Computed values

When AlBAs2 in R3m (biaxially strained by +2% in the (0001) plane) is calculated with LDA, the total energy per atom referenced to zero strain is 8.357 meV/atom and the mean in-plane normal stress in the tension-positive convention is 3.677 GPa.

We ran GW (G₀W₀@r2SCAN) on HP-bismuth oxide in P31c and found that its calculated band gap is 2.45 eV. Experiment gives Bi2O3 (phase not stated) a band gap of 2.8 eV (n-type).

When BeZnO2 in I-42d (biaxially strained by +1.5% in the (100) plane) is calculated with HSE06, the calculated smallest direct gap is 4.544 eV.

When SnSi4C5 in Imm2 is calculated with LDA, the average electron effective mass is 0.30 m_0.

When PbZnO2 in Pnma (at a pressure of 8 GPa) is calculated with PET-OMat-S (machine-learned potential), the lowest zone-center optical phonon frequency (negative if imaginary) is 23.72 cm^-1.

We ran LDA on InAl2PAs2 in Imm2 (at a pressure of 1 GPa) and found that its mean atomic volume is 22.7 Å3/atom.

We ran PBEsol on HfPdCuSn2 in I-4m2 and found that its density of states N(E) averaged over approximately EF ± 0.2 eV is 0.369 states/eV per atom.

When CrFe4Co in F-43m is calculated with PBEsol (remark: doubtful), the bulk modulus B is 194 GPa.

We ran PBEsol on RbBeP in P63/mmc (remark: doubtful) and found that its average high-frequency dielectric constant is 6.848, its lattice thermal conductivity at 300 K, averaged over x, y and z is 12.30 W/(m·K), its in-plane (⊥ c) lattice thermal conductivity at 300 K is 16.35 W/(m·K), its κL,c(300 K) is 4.209 W/(m·K), its average κL at 300 K (isotopically pure) is 12.34 W/(m·K) and its n∞ (orientational average) is 2.617.

We ran r2SCAN+rVV10 on In4O5Te in C2/m and found that its mean atomic volume is 17.0 Å3/atom.

We ran r2SCAN on PtAu in P4/nmm ((2,2) superlattice) and found that its c-axis resistivity–mean free path product is 14.22 10⁻¹⁶ Ω m².

When BeHgGeTe4 in I-4 is calculated with PET-MAD-S 1.6 (machine-learned potential) (remark: without LO-TO splitting), the highest optical phonon frequency at Γ is 429 cm^-1.